Calculated properties

## amorphous InGaZnO4 of low density (5.24 g/cm³), O atom (bonded to 2 Ga and 1 Zn; 2.94 Å from the defect) at an O vacancy holding one H (charge -1; as H on metal; the missing O was bonded to 2 Ga and 1 Zn; nearest metals Ga at 1.8 Å, Zn at 2.0 Å, Ga at 2.8 Å, Zn at 3.1 Å and Zn at 3.6 Å)
HSE06 on r2SCAN geometries results
remark: such values missed their lab check; a learned potential made the glass; it may ionize in a larger cell; metals trap two of the electrons, and in HSE06 such forms are almost never as stable as charge +1
quadrupole coupling C_Q of ¹⁷O: -5.27 MHz

## gas-phase oxidative addition Rh(C2H4)(acac) + NH3 → RhH(C2H4)(acac)(NH2), acac: acetylacetonate
transition-state theory with Eckart tunneling on PBE0-D3(BJ)//ωB97X-D3(BJ) results
remark: the same calculation in ωB97M-V missed its lab check on rates; may be far slower at low pressure; the pair may be trapped as a complex
log10 of the rate constant in cm³ molecule⁻¹ s⁻¹ (100 °C, high-pressure limit): -14.4
log10 of the rate constant in cm³ molecule⁻¹ s⁻¹ (200 °C, high-pressure limit): -14.2
log10 of the rate constant in cm³ molecule⁻¹ s⁻¹ (300 °C, high-pressure limit): -14.1
log10 of the rate constant in cm³ molecule⁻¹ s⁻¹ (400 °C, high-pressure limit): -13.9

## clean CoSi2(111) with the surface stacking sequence Si/Co/Si, surface Si atom (bonded to H, 3 Co and 2 Si; level with the adsorbate-free surface's top heavy atom) beside reacted H2 (split into 2 × H (on Co and Si)), adsorbed at an areal density of 0.91/nm²
r2SCAN ΔSCF on r2SCAN+rVV10 geometries results
remark: its lab check passed, but had no case like this; other products may be lower
core-level Si 2p3/2 binding energy (from the Fermi level, calibrated to one measured line): 98.90 eV
core-level Si 2p3/2 binding-energy shift (relative to the substrate's own line): -0.49 eV
initial-state part of the Si 2p3/2 shift (relative to the substrate's own line): -0.27 eV
final-state (screening) part of the Si 2p3/2 shift (relative to the substrate's own line): -0.22 eV

## gaseous SiCl(NMe2)3, name: chlorotris(dimethylamino)silane
binary-encounter-Bethe (BEB) theory on Hartree-Fock orbitals with an ωB97M-V threshold results
remark: not checked against measurements
peak total electron-impact ionization cross section: 28.9 Å²
electron energy at the peak of the ionization cross section: 75 eV